Task: estimate the PBEsol result for Sc6Ga2O (Fm-3m) (remark: without LO-TO splitting).
Answer: highest zone-center phonon 474 cm-1

Q: What does SevenNet-l3i5 (machine-learned potential) give for CrCo5 (P-62m)?
A: The elastic constant C44 is 69.18 GPa, the Poisson's ratio (Hill average) is 0.312, the longitudinal speed of sound in a polycrystal is 5.418 km/s, the transverse speed of sound in a polycrystal is 2.831 km/s and the elastic Debye temperature is 429.4 K.

Task: estimate the HSE06 result for TiIrCoAl (F-43m) (pressure: 12 GPa).
Answer: magnetic moment 0.25 μB/atom

Task: estimate the MS1 result for KCd2InTe4 (I-42m).
Answer: hole mass (harmonic mean over directions) 0.387 m_e